Simulation summary

compound, functional, remark, result
a single Ag adatom on Ag(111), r²SCAN+rVV10, -, "closest Ag separation at the diffusion saddle point (lowest-barrier hop) 2.65 angstrom; adatom z coordinate at the saddle point of the easiest hop, with the clean surface's topmost atom at z = 0 2.08 angstrom; q_Bader(TS), lowest-barrier hop 0.02 e; magnitude of the adatom's Hirshfeld spin moment at the transition state of the lowest-barrier hop 0.00 μ_B"
single Co adatom on one layer of pseudomorphic Ag on Mo(110), r²SCAN+rVV10, the clean slab's structure differs between functionals; the added element's arrangement is assumed, "nearest-neighbour distance to Ag at the preferred adsorption site 2.55 angstrom; adatom height at the lowest-energy site, relative to the outermost atom of the clean surface 1.82 angstrom; Bader charge in the most favourable adsorption site 0.21 e; size of the adatom's Hirshfeld spin moment at its lowest-energy binding site 2.19 μ_B"
single Ag adatom on a pseudomorphic monolayer Ag film on Ru(0001), r²SCAN+rVV10, the added element's arrangement is assumed, "closest Ag separation at the diffusion saddle point (lowest-barrier hop) 2.67 angstrom; adatom z coordinate at the saddle point of the easiest hop, with the clean surface's topmost atom at z = 0 2.20 angstrom; q_Bader(TS), lowest-barrier hop 0.05 e; magnitude of the adatom's Hirshfeld spin moment at the transition state of the lowest-barrier hop 0.00 μ_B"
single Ru adatom on one layer of pseudomorphic Ag on Pt(111), DFT-PBEsol, the added element's arrangement is assumed, "nearest-neighbour distance to Ag at the preferred adsorption site 2.61 angstrom; adatom height at the lowest-energy site, relative to the outermost atom of the clean surface 1.98 angstrom; Bader charge in the most favourable adsorption site 0.18 e; size of the adatom's Hirshfeld spin moment at its lowest-energy binding site 2.61 μ_B; energy in the hcp hollow less that in the fcc hollow 0.045 eV"